1. α-cristobalite SiO2(101) with 4.9 Q³ silanols per nm², reaction aniline → NHPh* + H* (by N-H scission, opening one of the surface's Si-O bonds), cell footprint 1.63 nm², gas pressure set to 10 Pa: transition-state theory on ωB97M-V//r2SCAN+rVV10 (remark: r2SCAN+rVV10 missed its lab check on sticking probabilities; the product can fall back, so it assumes a further step that takes 1 s; with estimated vibrations) log10 of the net rate per site in s⁻¹ at 150 °C, ignoring competing reactions -22.5, log10 of the net rate per site in s⁻¹ at 250 °C, ignoring competing reactions -21.0, log10 of the net rate per site in s⁻¹ at 350 °C, ignoring competing reactions -20.0, log10 of the net rate per site in s⁻¹ at 450 °C, ignoring competing reactions -19.2
2. O at the coincidence interface of Ru(0001) with O-terminated α-quartz SiO2(0001), most stable interstitial site, one solute atom per 0.82 nm², matched at 13:4 surface cells, rotated by 13.9°, SiO2 strained by -0.9% and -0.9%: r²SCAN (remark: not checked against measurements; an idealized interface, with no sites tried inside the SiO2) E_seg vs. interstitial solute in bulk Ru (E_seg < 0: segregation favored) -3.42 eV
3. Si-terminated bare CoSi2(111) surface (outermost trilayer Si-Co-Si), C atom (bonded to 2 H, C and S) of intact adsorbed EtSH, areal coverage of 0.91 per square nanometer: r2SCAN ΔSCF on r2SCAN+rVV10 geometries (remark: its lab check passed, but had no case like this) C 1s XPS peak position on a Fermi-referenced binding-energy scale calibrated with one measured line 284.83 eV
4. amorphous InZnO_x (In/Zn = 5/1), O atom (bonded to 4 In at 2.16 to 2.29 Å), defect-free, melt-quenched sample 2: HSE06 on r2SCAN geometries (remark: such values missed their lab check; a learned potential made the glass; the sign means little, as η is near 1) ¹⁷O NMR quadrupolar coupling parameter C_Q 1.59 MHz
5. C2H6 adsorption complex on OH-covered amorphous HfO2, with 6.7 OH groups/nm², undissociated, 0.84 molecules/nm²: ωB97M-V//r2SCAN+rVV10 (remark: not checked against measurements; one small patch, and a learned potential made the glass) binding energy to the surface (negative if bound) -0.50 eV
6. amorphous InGaZnO4, Zn atom (bonded to 4 O and 1 H; to 4 O without the defect; 1.82 Å from the defect) at an O vacancy holding one H (charge +1; as H on metal; the missing O was bonded to 1 Ga and 2 Zn; nearest metals Zn at 1.8 Å, Zn at 2.6 Å, Ga at 3.5 Å, Zn at 3.6 Å and Zn at 3.6 Å): r²SCAN (remark: not checked against measurements; a learned potential made the glass; includes a lasting rearrangement of the glass; without the cell's charged background, about 0.2 eV higher per unit of positive charge; with the core hole its sign may differ) initial-state Zn 1s core-level shift (CLS) from the mean Zn binding energy in the defect-free film 0.15 eV, Zn 1s binding energy shift without final-state effects, relative to the same atom in the absence of the defect 0.25 eV
7. gas-phase reaction CH3NHCH2CH2N(CH3)CH3 → CH3NHCHCH2 + HN(CH3)2: transition-state theory on CCSD(T)//PBE0-D3(BJ) with Lindemann falloff (remark: the same calculation in ωB97M-V missed its lab check on main-group rates) log10 of the rate constant in s⁻¹ at 300 °C in 100 Pa of N2 -10.9
8. dissociation of adsorbed SiClF into adsorbed SiCl and an adsorbed F atom on Ni-terminated δ-Ni2Si(100) (axes b < a < c): r2SCAN+rVV10//rev-vdW-DF2 (remark: not checked against measurements) ΔE_rxn (species adsorbed separately) 0.86 eV